First-principles data

| crystal | symmetry | system | theory | remark | work function Φ [eV] |
|---|---|---|---|---|---|
| PdAg8(100) | I4/mmm | 8.6 Å film | PBEsol | - | 4.30 |
| LaPtPdIn(10-10) | P6_3mc | 12.0 Å film | HSE06 | - | 3.35 |
| LaIr2In2(100) | I4/mmm | 4.3 Å film | HSE06 | - | 3.71 |
| Ru4Ni3 | - | (100)-oriented film, about 8 Å thick ({221} on the underlying cubic axes) | HISS | - | 4.63 |
| IrNi5(010) | Cm | 5.1 Å film | HSE06 | - | 4.18 |
| ScRu2Bi(110) | Fm-3m | 9.1 Å film | HSE06 | - | 3.98 |
| AgCu6(010) | Immm | 7.0 Å film | HSE06 | - | 4.11 |
| Mo2VO6 | P42/mnm | (001) surface, 8.3 Å film | r2SCAN | doubtful: the cell's symmetry or starting geometry may have kept it from a lower structure | 4.43 |
| Hf2S3(11-20) | R-3 | 12.1 Å film | HSE06 | - | 4.28 |
| SrLa4Se5(110) | I4/mmm | 9.1 Å film | r2SCAN | - | 2.16 |
| MgGa5(110) | C2/m | 11.0 Å film | TASK | - | 4.13 |
| BaGa2Ge2 | P-3m1 | (10-11) surface, 13.4 Å film | EV93 | - | 2.93 |
| CaPtGa(11-20) | P-6m2 | 4.3 Å film | HSE06 | - | 3.16 |
| Ca3MnGa3Ge2 | - | (10-10)-oriented film, about 12 Å thick (on the ordered crystal's own axes) | HSE06 | - | 2.96 |
| post-perovskite NaCoF3(110) | - | 5.7 Å film | PBEsol | - | 4.03 |
| CoNi | Pnma | (001) surface, 9.9 Å film | HSE06 | doubtful | 4.26 |
| InBi | Pmmn | (010) surface, 14.1 Å film | vdW-DF-cx | - | 4.04 |
| MnCu2Al Heusler alloy(110) | Fm-3m | 4.1 Å film | r2SCAN | - | 4.38 |
| TiTa(100) | Cmmm | 4.6 Å film | HSE06 | - | 4.54 |
| Mo2CoNiSi2(11-20) | R3m | 5.8 Å film | LDA | doubtful | 4.91 |
| FeCo5Zn2(100) | I4/mmm | 3.9 Å film | r2SCAN | - | 4.51 |
| HfZrAsP(11-20) | R3m | 5.5 Å film | LDA | - | 4.17 |
| LaNiGa(11-20) | P6_3/mmc | 4.3 Å film | HSEsol | - | 3.56 |
| palladium(II) sulfide(101) | P4_2/mmc | 15.1 Å film | PBEsol | - | 5.51 |